optB88-vdW//r2SCAN+rVV10 predicts that the reaction Mo(NMe2)4 → C8H23MoN4* + H* (by C-H scission; Mo(NMe2)4 = tetrakis(dimethylamido)molybdenum) at a full inhibitor layer of butanethiol (bound by BuSH → C4H9S* + ½ H2; 6.1 per nm²) on W(110) (clean surface) (1.48 nm² periodic slab model) (remark: not checked against measurements; from a constrained structure, not a true saddle) has an apparent barrier (transition state vs. separated reactants) of 6.98 eV, an activation barrier from the adsorbed state of 7.60 eV and a shift of the transition-state energy by the inhibitor, inhibited less uninhibited surface, each at its best site of 10.62 eV.

rev-vdW-DF2//r2SCAN+rVV10 gives the reaction O-H* + HfCl4 → O-HfCl3* + HCl at a full inhibitor layer of 1,2,4-triazole (bound by triazole + OH* → C2H2N3* + H2O; 4.2 per nm²) on a-HfO2 (6.7 OH/nm²) (1.19 nm² periodic slab model) (remark: not checked against measurements; from a constrained structure, not a true saddle; one patch of a glass that a learned potential made) an apparent barrier (transition state vs. separated reactants) of 1.37 eV, an activation barrier from the adsorbed state of 2.62 eV and a shift of the transition-state energy by the inhibitor, inhibited less uninhibited surface, each at its best site of 2.68 eV.